Calculated properties

Task: estimate the HSE06 on r2SCAN geometries result for a Ga atom (bonded to 6 O; to 5 O without the defect; 2.44 Å from the defect) at interstitial H (charge -1; as a hydroxyl; nearest metals Ga at 2.3 Å, Ga at 2.4 Å, Ga at 2.5 Å, In at 2.5 Å and In at 2.8 Å) in amorphous In-Ga-Zn-O (In:Ga:Zn = 2:3:1) (remark: such values missed their lab check; a learned potential made the glass; it may ionize in a larger cell; metals trap two of the electrons, and in HSE06 such forms are almost never as stable as charge +1).
Answer: ⁷¹Ga C_Q 13.3 MHz

Q: What does r2SCAN+rVV10 give for a vacuum-separated Hf0.5Zr0.5O2 (001) slab containing 6 cation planes and constructed from the tetragonal structure (space group P42/nmc) (indexed on a 3.6 × 3.6 × 5.2 Å cell, Hf and Zr in alternate planes, with 2 × (O replaced by 2 F) on each face per 26 Å² cell) (remark: not checked against measurements)?
A: The bulk energy of the parent phase with respect to monoclinic P21/c bulk is 94.5 meV per cation.